Na6MnO4 in P63mc, #186, for T = 300 K; r²SCAN+U; lattice contribution to the thermal conductivity parallel to a 1.9 W m⁻¹ K⁻¹; lattice contribution to the b-axis thermal conductivity 1.9 W m⁻¹ K⁻¹; lattice thermal conductivity along [001] 2.1 W m⁻¹ K⁻¹
layered perovskite calcium pyroniobate in P21, #4, for T = 600 K; r2SCAN; wavenumber below which vibrational modes carry 50% of the heat current 59 cm^-1; wavenumber below which vibrational modes carry 90% of the heat current 309 cm^-1